| formula | symmetry | case | method | remark | result |
|---|---|---|---|---|---|
| single Rh atom on free-standing monolayer 1H-MoSe2 with one Se of the top layer substituted by O | - | - | rev-vdW-DF2 on r²SCAN+rVV10 geometries | the same calculation in r2SCAN+rVV10 missed its lab check | E_sheet + E_free atom − E_sheet+atom at the most stable site 3.05 eV; transition-state energy relative to the isolated atom, for passage through the sheet -1.23 eV; energy of the most strongly bound site measured from the adatom state on the pristine sheet -0.05 eV; transition-state energy of through-layer migration, adatom on the pristine layer as reference 1.78 eV |
| zinc-blende GaAs | F-43m | Cl on As's site, charge 0, atom: Cl with 4 Ga at 2.41 to 2.98 Å, part of the defect | PBEsol ΔSCF on r²SCAN geometries | such values missed their lab check, which had only other elements; one k-point can split like atoms by about 0.3 eV | Cl 2p core-level shift with respect to Cl_As in the +2 charge state -0.81 eV |